Calculated properties

MgZr3Au2NiAl2 (Amm2), on the lattice of MgZr3Ir2NiAl2 / DFT (PBEsol) / average DOS within approximately ±0.2 eV of the Fermi level 0.628 states/eV per atom
CaRuGa2 (#123) / SOGGA11 / average DOS within approximately ±0.2 eV of the Fermi level 0.347 states/eV per atom / Fermi-surface average of vF 4.961 10⁵ m/s / GH 46.32 GPa / Hill-averaged Young's modulus 115.6 GPa / c11 140.5 GPa / c12 47.40 GPa
CaCd3 (#221), on the lattice of CaIn3 / PBEsol+D3(BJ) / average DOS within approximately ±0.2 eV of the Fermi level 0.547 states/eV per atom / Fermi-surface average of vF 8.104 10⁵ m/s
Sc2HfIr2 (#164), +2.25% uniaxial strain along [11-20] / vdW-DF3-opt2 / average DOS within approximately ±0.2 eV of the Fermi level 0.605 states/eV per atom / strain energy 4.055 meV/atom / longitudinal stress in uniaxial tension (+) or compression (−) 3.074 GPa
SrMgGaGe2 (#119) / OFR2 / average DOS within approximately ±0.2 eV of the Fermi level 0.320 states/eV per atom
Ta2VCo2Cu (#12) / DFT (r2SCAN) / average DOS within approximately ±0.2 eV of the Fermi level 1.048 states/eV per atom
MgTi (Cmme) / DFT (PBEsol) / average DOS within approximately ±0.2 eV of the Fermi level 0.590 states/eV per atom / Fermi-surface average of vF 3.024 10⁵ m/s / ħω_p (directional average) 3.539 eV / orientationally averaged ρλ figure of merit 19.16 10⁻¹⁶ Ω m²
ScCo2Pb (Fm-3m) / DFT (PBEsol) / average DOS within approximately ±0.2 eV of the Fermi level 0.411 states/eV per atom / Fermi-surface average of vF 4.151 10⁵ m/s / near-EF spin polarization 65.83 % / largest atomic spin magnetic moment 0.663 μB